formula, symmetry, system, method, electron work function [eV]
marcasite-type copper diselenide(100) slab, -, 12.5 Å thick film, PBE, 4.98
orthorhombic WGeSi(100) slab, "Cmmm, No. 65", 7.0 Å thick film, vdW-DF2, 4.38
rhombohedral LiCdO2(11-20) slab, "R-3m, No. 166", 6.4 Å thick film, vdW-DF-C09, 5.52
hexagonal Pt2Si3(0001) slab, "P63/mmc, No. 194", 12.0 Å thick film, PBE, 4.29
RhCo, R-3m, "(10-10) surface, 6.1 Å film", vdW-DF-C09, 4.59
trigonal zirconium(IV) telluride (ZrTe2), "P-3m1, No. 164", "2D sheet, 1-layer slab", LDA, 5.13
hexagonal Li2AuP(0001) slab, "P63/mmc, No. 194", 15.6 Å thick film, PBEsol, 2.02
rhombohedral RuNi(11-20) slab, "R-3m, No. 166", 5.2 Å thick film, PBE, 4.55
rhombohedral PtCuAl4(11-20) slab, "R-3m, No. 166", 6.2 Å thick film, r2SCAN, 4.54
B2 CoGa, Pm-3m, "(110) surface, 8.2 Å film", r²SCAN+rVV10, 4.99
HfTa2Ge6, C222, "(001) surface, 13.7 Å film", PBEsol, 4.32
orthorhombic HfNb2CN2(010) slab, "Imm2, No. 44", 6.6 Å thick film, PBEsol, 2.94